{"formula": "diamond cubic silicon", "sg": "Fd-3m, no. 227", "case": "(Se_Si + Sb_Si) complex, charge 0, spin 1/2, about C3v symmetry, nucleus: Si with 4 Si at 2.36 Å, 3.67 Å from the atom with the most spin, mean of 6 alike", "xc": "HSE", "remark": "probably depends on the cell's size; the isotropic part lacks core polarization", "²⁹Si A-tensor principal component of least magnitude [MHz]": -12.8, "median-magnitude eigenvalue of A(²⁹Si) [MHz]": -13.7, "²⁹Si principal hyperfine coupling constant of largest magnitude [MHz]": -15.2}